Simulation summary

Crystal & Case & Functional & Remark & Binding energy (positive if bound) relative to 4 separate atoms of interstitial H 7.0 Å into the 4H-SiC (Fermi level at the CBM of 4H-SiC) [eV] \\
\hline
Si vacancy with added 4 H near the interface of SiO2 on the polar faces of 4H-SiC & depth 3.2 Å in the 4H-SiC, SiO$_2$ on Si-face (0001), interface 1 & hybrid DFT (HSE06) & one site in one model; not checked against measurements & 8.26 \\